r²SCAN predicts that BaCaTi2O6 [R3] has a density of 4.99 g/cm³, an energy above competing phases of 44 meV/atom and a cohesive energy of 6.44 eV/atom.
vdW-DF-cx gives LiHF₂ [R3̄m] a density of 2.19 g/cm³ and an energy above competing phases of -23 meV/atom. Measurements on it find a density of 2.22 g/cm³.
optB86b-vdW gives BeHCO [P3m1] a density of 2.48 g/cm³ and an energy above competing phases of 440 meV/atom.
r²SCAN predicts that HoTaB₄ [P6/mmm] has a density of 10.54 g/cm³, an energy above competing phases of -78 meV/atom and a states at Fermi level of 0.13 per eV per atom.